Simulation summary

BaNdCuO2(BO3) (P4bm); r2SCAN+U; electrons per atom (filled shells, B 2p) 1.0; band centre from the valence band top (filled shells, B 2p) -4.73 eV; electrons per atom (filled shells, O 2p) 5.1; band centre from the valence band top (filled shells, O 2p) -2.75 eV
TlYTe2 (R-3m); r2SCAN+rVV10; electrons per atom (filled shells, Tl 6s) 1.9; band centre from the valence band top (filled shells, Tl 6s) -5.46 eV; electrons per atom (filled shells, Tl 6p) 1.0; electrons per atom (filled shells, Y 4d) 1.8; electrons per atom (filled shells, Te 5s) 1.7; band centre from the valence band top (filled shells, Te 5s) -11.28 eV
NaPd(SO4)2 (C2/m, no. 12); DFT-r2SCAN; electrons per atom (filled shells, Pd 4d) 8.2; band centre from the valence band top (filled shells, Pd 4d) -2.90 eV; electrons per atom (filled shells, S 3p) 1.2; band centre from the valence band top (filled shells, S 3p) -6.81 eV; electrons per atom (filled shells, O 2p) 4.8; band centre from the valence band top (filled shells, O 2p) -3.71 eV
intermetallic Ti6ZnGa2 (C2/m, no. 12); DFT-r2SCAN; electrons per atom (filled shells, Ti 3d) 2.9; band centre from the Fermi level (filled shells, Ti 3d) -1.27 eV; electrons per atom (filled shells, Zn 3d) 9.9; band centre from the Fermi level (filled shells, Zn 3d) -7.44 eV; electrons per atom (filled shells, Ga 4s) 1.2; band centre from the Fermi level (filled shells, Ga 4s) -6.62 eV